Relaxed structures from a DFT study of a (100) superlattice of anatase TiO2 and HfO2; 2 and 2 cation planes in turn, stress-free

They can include metastable forms, forms that only their symmetry keeps from distorting, and reference structures, such as a clean host or a free molecule. Many lattices were held, and may come from another functional. Learned potentials proposed many of the starting structures, and made any amorphous part.

A crystal, started in the anatase structure (HfTiO4), relaxed in PBEsol with the lattice free:
{"group": "P2/c", "cell": {"a": 3.924, "b": 7.695, "c": 10.816, "beta": 110.81}, "sites": [["Hf", "4g", 0.3747, 0.1297, 0.8775], ["O", "4g", 0.1712, 0.1285, 0.6693], ["O", "4g", 0.1785, 0.3788, 0.1746], ["O", "4g", 0.4123, 0.1358, 0.4162], ["O", "4g", 0.4124, 0.3869, 0.9212], ["Ti", "4g", 0.3801, 0.3802, 0.3675]]}

A crystal, started in the anatase structure (HfTiO4), relaxed in r2SCAN+rVV10 with the lattice free:
{"group": "Pmna", "cell": {"a": 3.922, "b": 7.704, "c": 10.081}, "sites": [["Hf", "4h", 0, 0.1296, 0.6225], ["O", "4h", 0, 0.1285, 0.8312], ["O", "4h", 0, 0.1357, 0.4156], ["O", "4h", 0, 0.3788, 0.1741], ["O", "4h", 0, 0.3867, 0.5794], ["Ti", "4h", 0, 0.3803, 0.3674]]}

A crystal, started in the anatase structure (HfTiO4), relaxed in LDA with the lattice free:
{"group": "Pmna", "cell": {"a": 3.886, "b": 7.65, "c": 10.032}, "sites": [["Hf", "4h", 0, 0.1299, 0.622], ["O", "4h", 0, 0.1292, 0.8305], ["O", "4h", 0, 0.1358, 0.4153], ["O", "4h", 0, 0.3793, 0.174], ["O", "4h", 0, 0.3867, 0.5778], ["Ti", "4h", 0, 0.3802, 0.3676]]}
